Calculated properties

amorphous InGaZnO4 (cooled at 3 K/ps), O atom (bonded to 2 In, 1 Ga and 1 Zn; 3.85 Å from the defect) at an O vacancy holding one H (charge -1; as H on metal; the missing O was bonded to 2 Ga and 1 Zn; nearest metals Zn at 1.4 Å, Ga at 1.4 Å, Ga at 2.0 Å, Zn at 3.4 Å and Zn at 3.7 Å); LAK on r2SCAN geometries (remark: such values missed their lab check; a learned potential made the glass; it may ionize in a larger cell; metals trap two of the electrons, and in HSE06 such forms are almost never as stable as charge +1); ¹⁷O quadrupole coupling C_Q (eQV_zz/h) 1.55 MHz
rutile O₂Ti [P4₂/mnm, #136], oxygen vacancy next to an aluminum atom occupying a titanium lattice site (V(O)–Al(Ti)), charge +2, spin 1/2, about C1 symmetry, nucleus: Al with 5 O at 1.77 to 1.92 Å, part of the defect, 1.92 Å from the atom with the most spin; HSE06; ²⁷Al quadrupolar coupling constant 7.38 MHz; EFG asymmetry parameter η 0.86; spin density integrated over the atom's Voronoi cell -0.009 electrons; s-orbital spin population in the atom's PAW sphere -0.002 electrons; local p-channel spin population (PAW-sphere projection) -0.005 electrons; d-orbital spin population in the atom's PAW sphere -0.002 electrons
the aqueous cleavage of the Si-O bond of SiF3-OSiF3 (a cluster model of SiO2) by HF2⁻, 3 further explicit waters, etchant at 1 mol/L, associative path; ωB97M-V/C-PCM//B3LYP-D4 (remark: this method missed its lab check; rough, as its top isn't a saddle; a lower path may exist); Gibbs energy of activation at 25 °C taken as the largest increase from the reactants or any preceding minimum 59.3 kJ mol⁻¹; lg(k/s⁻¹) per bond from Eyring theory at 25 °C and c(etchant) = 1 mol/L 2.4
gas-phase reaction Ti(nPr)(NMe2)3 → TiH(NMe2)3 + propene; transition-state theory on PBE0-D3(BJ) (remark: not checked against measurements); decadic logarithm of k∞ in s⁻¹ at a temperature of 200 °C -3.6; decadic logarithm of k∞ in s⁻¹ at a temperature of 300 °C -0.7; decadic logarithm of k∞ in s⁻¹ at a temperature of 400 °C 1.3
Br⁺ fragment ion production via e⁻ + WOBr₂ → WOBr + Br⁺ + 2e⁻ in the gas phase; ωB97M-V//ωB97X-D3(BJ) (remark: not checked against measurements; a ground state's spin is unsure); 0 K thermochemical threshold energy 15.70 eV
Ca-doped, O-deficient tetragonal ZrO₂ (P42/nmc) with Ca on 3.12% of cation sites and compensating vacancies on 1.56% of O sites, epitaxially strained to the (111) plane of the polar phase at -2% biaxial strain, in its own lowest-energy orientation, single Zr₃₁CaO₆₃ SQS; PBEsol (remark: not checked against measurements); shortest cell edge in the pseudocubic setting 5.067 angstrom; intermediate axis length of the pseudocubic unit cell 5.067 angstrom; longest pseudocubic lattice parameter 5.173 angstrom
H⁺ bound to O at the 180° (100) domain wall in orthorhombic Pca2_1 Hf₀.₅Zr₀.₅O₂, tetragonal distortion pattern retained, polar layers in registry, alternating cation planes along [001], q = +1, defect at fractional coordinates (0.25, 0.75, 0.25) of the nonpolar parent, 3-coordinate O site, 51 Å² of wall per defect; r2SCAN on r2SCAN+rVV10 geometries (remark: not checked against measurements; uncorrected for its images' field, which can attract the wall); energy difference between the two domains (absolute value) 0.021 eV
Si(111):Cl (one Cl atop each top-layer Si atom) at an added Cl coverage of 1.7 per nm², lateral cell area of 1.15 nm²; r2SCAN+rVV10 (remark: a rebuilt layer, which a real surface needn't reach); mean Bader charge before the modification, lifted surface Si bonded to 1 Cl of the added atoms 0.06 e; mean q_Bader(Si) after modification, lifted surface Si bonded to 1 added Cl atoms 0.90 e; bond length d_avg before modification (unbroken backbonds to Si neighbors, lifted surface Si coordinated to 1 added Cl) 2.349 angstrom; avg. d(Si–Si) of intact backbonds after modification (lifted surface Si bound to 1 added Cl) 2.408 angstrom
α-N₄Si₃, platinum interstitial (Ptᵢ); DD-RSH-CAM (remark: a lower state may be missing; this method missed its lab check on levels); zero-phonon line for electron capture in charge state +1 4.32 eV; structural relaxation energy after a defect of charge +1 captures an electron 1.02 eV; mean phonon energy of the q → q − 1 electron-capture transition with q = +1 70 meV; configuration-coordinate crossing-point barrier for electron capture by the +1 charge state 2.65 eV; PL peak position for radiative electron capture by the +1 charge state 3.30 eV; emission FWHM at 300 K for electron capture in charge state +1 0.67 eV
Li5Ni3N3 [P-62m]; HSE06 (remark: not checked against measurements; this method has a lower state, which isn't used); a-axis ρ₀λ figure of merit in the constant-mean-free-path approximation 217 ×10⁻¹⁶ Ω m²; ρ₀λ product along c (constant mean free path approximation) 3.97 ×10⁻¹⁶ Ω m²; (ρ₀λ)_avg, average over transport directions, constant mean free path 11.5 ×10⁻¹⁶ Ω m²
one Co atom on free-standing pristine graphene, at 6% biaxial tension, at the transition state for passing through; r2SCAN+rVV10; atom-to-midplane distance of the sheet 0.44 angstrom; Bader charge of Co 0.75 e; site-projected moment of Co (Hirshfeld scheme) 0.86 μB; net spin moment 1 μB; closest Co–C distance 1.79 angstrom; E_def of the sheet 6.94 eV
free pair of neutral titanium and hafnium atoms, pair energy minus the sum of the isolated-atom energies, lowest state found; scalar-relativistic CCSD(T) (remark: not checked against measurements; lacks spin-orbit coupling, which matters here; less sure, as one determinant describes the pair poorly); pair potential V(r) at r = 1.8 Å 0.748 eV
gas-phase reaction HfCp(NMe2)3 + H2O → HfCp(NMe2)2(OH) + HNMe2; PBE0-D3(BJ); modulus of the imaginary harmonic frequency of the transition structure 267 1/cm; interatomic distance between oxygen and hydrogen in the transition state, for the bond that breaks 1.077 angstrom; interatomic distance between hafnium and nitrogen in the transition state, for the bond that breaks 2.243 angstrom; r‡(N···H), forming 1.475 angstrom; r‡(Hf···O), forming 2.387 angstrom
hydroxylated m-ZrO₂(1̄11) with 4.5 × 10¹⁴ bridging OH/cm², tricarbonyl(trimethylenemethane)ruthenium adsorbed on a full inhibitor layer of butanal (bound by butanal + H* → C4H9O*; 3.0 per nm²), less one molecule per cell,, 10 Pa gas pressure, 1.33 nm² cell; transition-state theory on ωB97M-V//r2SCAN+rVV10 (remark: not checked against measurements; with estimated vibrations); base-10 logarithm of the equilibrium fractional coverage of the intact adsorbate at 250 °C, without reactions -4.3
(2×1)-reconstructed Si₀.₅Ge₀.₅(100) surface with each dimer atom terminated by one hydrogen atom, etch step (*Ge)(*GeH)(*Si)SiH + H2O(g) → (*Ge)(*GeH)SiH(OH) + *SiH (H2O breaking the Si-Si back bond), central Si, starting bonds to H/Si/Ge/Ge = 1.49/2.36/2.40/2.45 Å, dissociation of the 2.36 Å bond, 1.22 nm² per cell; HSE06-D3(BJ)//r2SCAN+rVV10 (remark: its k-points omit Γ, so the gap may be too wide; one random arrangement of the alloy); computed initial thin-slab band gap including surface states 2.07 eV; highest occupied orbital energy of the initial slab on the absolute vacuum scale -5.27 eV; position of the slab's lowest empty level prior to reaction, with the vacuum level set to zero -3.20 eV; computed transition-state bandgap of the thin slab with surface states 1.93 eV; computed gap between the highest occupied and lowest unoccupied levels of the thin slab with adsorbed products, including surface states 2.16 eV
amorphous oxide with a metal composition of In:Ga:Zn = 1:2:1, In atom (neighbours O at 2.05, 2.10, 2.13, 2.16, 2.28 and 2.51 Å; nearest metal Ga at 2.81 Å; 4.12 Å from the defect) at interstitial H (charge 0; as unbonded H; nearest metals Zn at 2.3 Å, Ga at 2.5 Å, Zn at 2.7 Å, Ga at 2.7 Å and In at 2.7 Å); HSE06 on r2SCAN geometries (remark: a learned potential made the glass; this form is never the stable one in HSE06); s-orbital spin population in the atom's PAW sphere 0.005 electrons; l = 1 projected spin population in the atom's PAW augmentation sphere 0.007 electrons; d-projected spin population within the atomic PAW sphere 0.002 electrons